Calculated properties

Calculations on the reaction Co(tmeda)Cl2* → Co(tmeda)Cl* + Cl* on Si-terminated CoSi2(111) precovered with 6.1 I per nm² (1.49 nm² cell, tmeda: tetramethylethylenediamine) with harmonic transition-state theory on RPBE//rev-vdW-DF2 (remark: an adsorbed state may be short-lived; the layer rearranges into a higher form than its reference, and a lower one may exist; the search may have missed a lower arrangement of the layer; no saddle, and the path may rise further; may be too fast, as any rise to the separated fragments isn't counted; the reactant is unbound in this method, so this means little) yield a log10(kf/s⁻¹) at 200 °C of -10.8, a log10(kf/s⁻¹) at 300 °C of -6.8 and a log10(kf/s⁻¹) at 400 °C of -4.0.